Q: What does RPBE//rev-vdW-DF2 give for the surface reaction SiHOC(CH3)(CHC(CH3)(O))_ads → acac_ads + SiH_ads on Ru(0001) (acac: acetylacetonate)?
A: The ETS − EIS, with the adsorbed reactant as initial state is 0.38 eV.

Task: estimate the r2SCAN+rVV10//rev-vdW-DF2 result for Al(N(CH3)2)2Cl* → Al(N(CH3)2)2* + Cl* on the Al/Rh-terminated RhAl(110) surface (remark: the same calculation in rev-vdW-DF2 missed its lab check).
Answer: ETS − EIS, with the adsorbed reactant as initial state 0.50 eV and transition-state energy referenced to the vapor-phase reactant -2.44 eV

Q: What does r2SCAN+rVV10//rev-vdW-DF2 give for the decomposition of surface-bound BHCl to surface-bound BCl and hydrogen adatom on Rh(111) (remark: the same calculation in rev-vdW-DF2 missed its lab check; the saddle is mainly another motion than the bond's breaking; the slab's lower magnetic state isn't used)?
A: The ETS − EIS, with the adsorbed reactant as initial state is 0.02 eV.

Q: What does optB88-vdW//rev-vdW-DF2 give for the reaction Ir(CH2CHCH2)(CO)2* → Ir(CO)2* + CH2CHCH2* on Ir(211) (remark: the same calculation in rev-vdW-DF2 missed its lab check)?
A: The ETS − EIS, with the adsorbed reactant as initial state is 0.37 eV.

Task: estimate the r2SCAN+rVV10//rev-vdW-DF2 result for bond scission in CH2C(CH)N* yielding CH2C(C)N* + H* on hexagonal MoSi2(10-11) terminated by Si atoms (remark: the same calculation in rev-vdW-DF2 missed its lab check; the surface itself rearranges; the barrier may be far too high, as the path may not begin at the reactant's lowest pose).
Answer: ETS − EIS, with the adsorbed reactant as initial state 0.85 eV

Task: estimate the r2SCAN+rVV10//rev-vdW-DF2 result for Ti(NH)I2* → TiI2* + NH* on N/Ti-terminated TiN(100) (remark: the same calculation in rev-vdW-DF2 missed its lab check; the saddle has no imaginary mode on a rigid slab).
Answer: ETS − EIS, with the adsorbed reactant as initial state 2.52 eV

Q: What does optB88-vdW//rev-vdW-DF2 give for CH3NC(CH2)NCH3* -> CH3NC(CH2)NCH2* + H* on RhSi(011) with the MnP structure, Si-terminated, in the b < a < c setting (remark: the same calculation in rev-vdW-DF2 missed its lab check)?
A: The ETS − EIS, with the adsorbed reactant as initial state is 1.08 eV.

Q: What does RPBE//rev-vdW-DF2 give for the decomposition of surface-bound N(CH3)3 to surface-bound CH3N(CH2)CH3 and hydrogen adatom on Mo(110)?
A: The ETS − EIS, with the adsorbed reactant as initial state is 0.75 eV and the transition-state energy referenced to the vapor-phase reactant is 0.62 eV.

Q: What does r2SCAN+rVV10//rev-vdW-DF2 give for the decomposition of surface-bound CH2NH2 to surface-bound CHNH2 and hydrogen adatom on Co(0001) (remark: the same calculation in rev-vdW-DF2 missed its lab check)?
A: The ETS − EIS, with the adsorbed reactant as initial state is 0.71 eV.

Q: What does rev-vdW-DF2 give for the reaction TaNI2* → TaNI* + I* on N-terminated ε-TaN(10-11) (remark: this method missed its lab check; an earlier saddle may be higher)?
A: The ETS − EIS, with the adsorbed reactant as initial state is 0.02 eV.

Q: What does r2SCAN+rVV10//rev-vdW-DF2 give for SiCl4* → SiCl3* + Cl* on the Si-terminated CoSi2(111) surface (remark: the same calculation in rev-vdW-DF2 missed its lab check)?
A: The ETS − EIS, with the adsorbed reactant as initial state is 1.06 eV and the transition-state energy referenced to the vapor-phase reactant is 0.64 eV.

Task: estimate the RPBE//rev-vdW-DF2 result for the reaction SiCl2I* → SiClI* + Cl* on Si/Ti-terminated C54-TiSi2(131) (axes a < b < c) (remark: the saddle is mainly another motion than the bond's breaking; further bonds break past the saddle).
Answer: ETS − EIS, with the adsorbed reactant as initial state 0.44 eV